Simulation summary

formula & space group & system & method & result \\
\hline
full-Heusler AlTiMn2 & - & double counting: fixed, bands: r2scan, kelvin: 600 & r2SCAN+DMFT at 600 K with a fixed double counting & magnetic-ion character at the poorer band edge in DMFT, set to 0 if gapless or if a wide band determines the gap 0.00 % \\
SnIrO4 & Pmmm & - & r2SCAN+rVV10 & formation energy per atom -1.44 eV per atom \\
LaHfSbO5 & Pca21 & - & r2SCAN+rVV10 & formation energy per atom -3.05 eV per atom \\
rhombohedral Mo7La7O30 & R-3, rhombohedral & - & r2SCAN+U & bulk modulus K 115 GPa \\